Simulation summary

Compound & System & Method & Substitutional energy [eV] \\
\hline
NiAs-type scandium monotelluride & Ti_{Sc}, +1% (0001) epitaxial strain, dopant fraction 1/18 & PET-OMat-S (machine-learned potential) & 1.22 \\